First-principles data

At the r2SCAN+rVV10 level, the reaction Hf-O-H* + Ti(OMe)4 → Hf-O-Ti(OMe)3* + MeOH (next cycle's ligand exchange; following O-H* + HfCl4 → O-HfCl3* + HCl and then O-HfCl3* + H2O → O-HfCl2(OH)* + HCl and then O-HfCl2(OH)* + H2O → O-HfCl(OH)2* + HCl and then O-HfCl(OH)2* + H2O → O-Hf(OH)3* + HCl; the grafted Hf is bonded to one O and one OH of the surface) on α-cristobalite SiO2(101) with 4.9 single silanols per nm² (1.63 nm² cell) shows a H-O distance at the transition state (a bond that the reaction forms) of 1.23 Å, a Ti-O distance at the transition state (a bond that the reaction forms) of 2.03 Å, a O-H distance at the transition state (a bond that the reaction breaks) of 1.19 Å, a Ti-O distance at the transition state (a bond that the reaction breaks) of 2.01 Å and a lower bound on the transition state's imaginary frequency of 957 cm-1.